Simulation summary

Zr3GeN (#63), substitutional carbon impurity at the nitrogen site, 1 out of 6
functional: DFT-LDA
N(E) within ~0.4 eV of E_F: 0.508 states/eV per atom

TaMo7 (#123)
functional: r2SCAN meta-GGA
N(E) within ~0.4 eV of E_F: 0.491 states/eV per atom

IrPdNi2Si2 (#99), substitutional aluminum impurity at the silicon site (next to 1 Ir, 4 Ni and 4 Pd), 1 out of 8
functional: GGA-PBEsol
N(E) within ~0.4 eV of E_F: 0.459 states/eV per atom

yttrium dicarbide (#69)
functional: GGA-PBEsol
N(E) within ~0.4 eV of E_F: 0.260 states/eV per atom

HfTaSe (P4/nmm), neutral Hf vacancy, 24-atom cell
functional: TM
N(E) within ~0.4 eV of E_F: 0.585 states/eV per atom

Y2Pt2Pd4B (#139)
functional: DFT-LDA
N(E) within ~0.4 eV of E_F: 0.362 states/eV per atom

YNb2Pd9 (#139)
functional: AM05
N(E) within ~0.4 eV of E_F: 0.475 states/eV per atom

TiPdGe (#157), substitutional niobium impurity at the palladium site, 1 out of 9
functional: GGA-PBEsol
remark: doubtful: the average over energy may be far from the value at the Fermi level itself, and can even change the other way
N(E) within ~0.4 eV of E_F: 0.599 states/eV per atom

CoSn8 (#157), neutral tin self-interstitial, 27-atom simulation cell
functional: GGA-PBEsol
N(E) within ~0.4 eV of E_F: 0.462 states/eV per atom

MgNi6Ga8 (R-3), neutral Ni-on-Ga antisite (11-fold site), 30-atom cell
functional: GGA-PBEsol
N(E) within ~0.4 eV of E_F: 0.447 states/eV per atom

TiAg2Al9 (#123), neutral aluminum-site vacancy (site 2 of 4), 48-atom simulation cell
functional: HSE06 hybrid DFT
N(E) within ~0.4 eV of E_F: 0.340 states/eV per atom

Ba3Sr3Ir3AlGa2 (Cm)
functional: HSE06 hybrid DFT
N(E) within ~0.4 eV of E_F: 0.667 states/eV per atom
ΔE_mix vs. R3m BaSrIrGa and R3m BaSrIrAl: -2.606 meV atom⁻¹